Calculated properties

1. thermal ALD of IrSi on Si-terminated IrSi(011) (b < a < c setting) using sequential IrCl(CO)₃, SiHCl₃ and H₂ pulses, doses: 10 Pa for 2 s then 100 Pa for 10 s then 100 Pa for 10 s, with 5 s purges: a mean-field microkinetic model on r2SCAN+rVV10//rev-vdW-DF2 (worse than guessing on published processes) (remark: this model missed its lab check; growth from the precursor alone may be false; the model has no sink for the precursor's carbon, so any that stays limits growth; some by-products' volatility is assumed; self-limited growth, off the film's composition) net Ir growth per cycle (400 °C) 17 atoms/nm², net Si growth per cycle (400 °C) 2.4 atoms/nm²